Calculated properties

Task: estimate the HSE06 result for the (100) surface of In3Pd2 in P4/mbm, #127 (slab thickness = 7.3 Å) (remark: doubtful: it includes the strain energy of another functional's geometry).
Answer: surface energy 0.96 J m⁻²

Q: What does N12 give for a neutral Si-on-Pt antisite in PtNi2Si3 in R3m (24-atom cell)?
A: The average DOS within approximately ±0.4 eV of the Fermi level is 0.376 states/eV per atom.